DFT results

* oxidation of the Si-H bond in the SiGe cluster model SiH(GeH3)F-H by aqueous peracetic acid, microsolvated by 3 additional H2O, c(etchant) = 1 mol/L, oxidation in multiple steps: ωB97M-V/SMD//B3LYP-D4 (remark: this method missed its lab check) overall free-energy barrier ΔG‡ (25 °C, largest climb from the reactants or any earlier minimum) 90.4 kJ/mol, log10 of the Eyring rate constant per bond (s⁻¹) at 25 °C and 1 M etchant -3.0, base-10 logarithm of the second-order rate constant per bond in L/(mol·s) from the Eyring equation at 25 °C and infinite dilution -3.0
* aqueous cleavage of the Si-Cl bond of Si(OSiH3)3-Cl (a cluster model of SiO2 with leftover Cl) by F⁻, associative pathway, 3 additional explicit waters, etchant concentration 1 mol/L: ωB97M-V/SMD//B3LYP-D4 (remark: this method missed its lab check; rough, as its top isn't a saddle) overall free-energy barrier ΔG‡ (25 °C, largest climb from the reactants or any earlier minimum) 43.4 kJ/mol, log10 of the Eyring rate constant per bond (s⁻¹) at 25 °C and 1 M etchant 5.2